Simulation summary

DFT-PBEsol predicts that a (001) thin film of Sn1 Ti1 Zr1 (roughly 8 angstroms thick, using the ordered phase's crystallographic axes, outermost tin atoms replaced by lead) has a mean distance to the nearest neighbour of 2.797 Å, a height between the outermost atoms of 4.690 Å and a distance from a replaced site to the nearest atom of the rest of the film of 2.797 Å.

PBEsol+DMFT gives Cr2 W1 (space group #139) a calculated band gap of 0.00 eV.